Calculated properties

Calculations on the (11-20) face of trigonal Pd2Cu7 (space group P-31m) (6.8 Å thick film) with LDA (remark: doubtful: it includes the strain energy of another functional's geometry) yield a surface energy of 2.15 J/m2. Calculations on the (001) face of tetragonal CrNi2 (space group I4/mmm) (5.3 Å thick film) with MACE-MPA-0 (machine-learned potential) yield a surface energy of 2.74 J/m2. With vdW-DF-C09, we obtain for the (11-20) face of hexagonal CoPdNi2 (space group P-6m2) (7.7 Å thick film) (remark: doubtful: it includes the strain energy of another functional's geometry) a surface energy of 2.75 J/m2. With N12, we obtain for the (110) face of tetragonal ordered PbS0.2Se0.8 (space group I4/m) (13.6 Å thick film) (remark: doubtful: it includes the strain energy of another functional's geometry) a surface energy of 0.20 J/m2.